First-principles data

MoS₆SnZr in P3m1
functional: r2SCAN+rVV10
lattice parameter a: 3.541 Å
lattice parameter c: 17.54 Å
mass density: 4.344 g/cm3
average nearest-neighbour interatomic distance: 2.517 Å

Hf3CoBi in P21/m
functional: DFT (LDA)
electronic density of states near the Fermi level (within about 0.2 eV): 0.844 states/eV per atom

Al2Ti2O7 in Fd-3m
functional: DFT-HSE06
calculated minimum direct band gap: 2.095 eV

magnesium hexafluorotitanate (MgTiF₆) in P-31c, +1.5% uniaxial strain along [0001]
functional: DFT-HSE06
mean ε_trans: -0.410 %

CdMgSe₅Zn₃ in Imm2
functional: DFT-HSE06
calculated minimum direct band gap: 2.253 eV

HfPtS₄ in P1
functional: PET-MAD-S 1.6+D3(BJ) (machine-learned potential)
volume per atom: 20.7 Å^3/atom

CuOs₄V₅ in P4/mmm
functional: PET-OMat-S (machine-learned potential)
ΔEf: -0.17 eV per atom

Al₆Co₅Pt in Cmmm
functional: DFT-PBEsol
bulk elastic modulus: 192 GPa

C3H3N3S3 in P-1, at 1 GPa
functional: r2SCAN+D3(BJ)
relative volume change: -5.799 %

rock salt rubidium fluoride in Fm-3m, +2% uniaxial strain along [001]
functional: HSE06@PBE
calculated electronic band gap: 7.72 eV
measured: unstrained RbF (Fm-3m): band gap 10.4 eV

CrTa₅ in P-3m1
functional: MACE-MPA-0 (machine-learned potential)
Hill shear modulus: 49.19 GPa
VRH Young's modulus: 136.8 GPa
C11: 271.5 GPa
C12: 184.3 GPa
C13: 173.5 GPa
C33: 273.4 GPa

AlCTiW in P-3m1, on the lattice of TiCrAlC
functional: DFT-r2SCAN
average nearest-neighbour interatomic distance: 2.225 Å
mean bond length between the W site and its 3 nearest neighbours: 2.096 Å

CuPt₈ in I4/mmm
functional: DFT-PBEsol
lowest optical-branch frequency at the BZ center (negative for an imaginary mode): 97.40 cm^-1

Sc₄SeTe₃ in Cmmm
functional: DFT (LDA)
electronic density of states near the Fermi level (within about 0.2 eV): 0.662 states/eV per atom

carbon dioxide (CO₂) in P4₂/mnm, at 8 GPa
functional: r2SCAN+D3(BJ)
remark: doubtful: two programs disagree under rev-vdW-DF2
calculated minimum direct band gap: 7.577 eV

BBrH₅N in Cmc2₁
functional: rev-vdW-DF2
electron effective mass m*: 1.08 m₀

Hg₆S₄SeTe in Cm
functional: PET-OMat-S (machine-learned potential)
remark: without LO-TO splitting
highest phonon wavenumber at q = 0 (without LO–TO splitting): 247 cm^-1

HgMg₃S₄ in P-43m
functional: PET-OMAD-S (machine-learned potential)
volume per atom: 23.1 Å^3/atom

LuAP (LuAlO₃) in R3m
functional: DFT-r2SCAN
volume per atom: 10.0 Å^3/atom

NbTi₃ in Pmmn, +0.75% shear strain between [100] and [010]
functional: DFT-PBEsol
electronic density of states near the Fermi level (within about 0.2 eV): 1.288 states/eV per atom
strain-induced change in total energy: 0.083 meV per atom
stress in shear: 0.205 GPa

Cd5SSeTe3 in R3m, R3m order with 21% unlike pairs
functional: vdW-DF
remark: doubtful: it includes the strain energy of another functional's geometry
total energy minus that of the R3m configuration in which 14% of pairs are unlike: 0.464 meV per atom

O₈TaV₃ in R-3
functional: TM
electronic density of states near the Fermi level (within about 0.4 eV): 0.422 states/eV per atom
near-EF spin polarization: 99.09 %
maximum local spin moment: 1.346 μB

LiTiSe2 in R-3m
functional: DFT-HSE06
maximum local spin moment: 0.891 μB

Al₄CoCu₂Pt in P4mm
functional: DFT-r2SCAN
remark: doubtful: it relaxed to a cell whose proportions differ from the given one's by over 8%
bulk elastic modulus: 158 GPa